Computed values

Calculations on ordered Cd0.5Hg0.5Se (I-42d) with HISS yield a calculated energy gap of 0.98 eV.